crystal & space group & system & theory & remark & result \\
\hline
TiNbSi$_4$ & #22 & (110) surface plane, 6.3 Å slab & PBE & - & density of states within about 0.2 eV of the Fermi level 0.624 states/eV per atom \\
LaNi$_2$SiGe & #107 & (110) surface plane, 4.1 Å slab & LDA & - & density of states within about 0.2 eV of the Fermi level 0.764 states/eV per atom \\
PbSiGe$_2$ & #156 & (11-20) surface plane, 8.5 Å slab & r²SCAN+SOC & - & density of states within about 0.2 eV of the Fermi level 0.345 states/eV per atom \\
NiPdGe$_2$ & #31 & - & optB86b-vdW & - & density of states within about 0.2 eV of the Fermi level 0.289 states/eV per atom \\
TaSi$_2$ & - & (0001) slab, ~9 Å thick, outermost Si replaced by As & PBEsol & doubtful & density of states within about 0.2 eV of the Fermi level 0.307 states/eV per atom \\
NbW$_2$ & #164 & (10-10) surface plane, 15.6 Å slab & rVV10 & - & density of states within about 0.2 eV of the Fermi level 0.669 states/eV per atom \\
CoAgCu$_3$ & #44 & (010) surface plane, 7.3 Å slab & PBE & doubtful & density of states within about 0.2 eV of the Fermi level 0.936 states/eV per atom \\
1T-TaS$_2$ & - & - & LDA & - & density of states within about 0.2 eV of the Fermi level 0.471 states/eV per atom; mean Fermi velocity 5.550 10⁵ m/s \\
LuNi$_2$B$_2$C & #139 & (100) surface plane, 5.2 Å slab & PBE & - & density of states within about 0.2 eV of the Fermi level 0.577 states/eV per atom \\
W$_2$MoTaN$_4$ & #156 & (11-20) surface plane, 7.2 Å slab & PBE & - & density of states within about 0.2 eV of the Fermi level 0.593 states/eV per atom \\
Fe$_5$Co$_4$Ni & #123 & (110) surface plane, 5.9 Å slab & PBEsol & doubtful & density of states within about 0.2 eV of the Fermi level 0.810 states/eV per atom; spin polarisation near the Fermi level -47.87 % \\
bcc W & - & (110) surface plane, 13.4 Å slab & PBE & - & density of states within about 0.2 eV of the Fermi level 0.613 states/eV per atom \\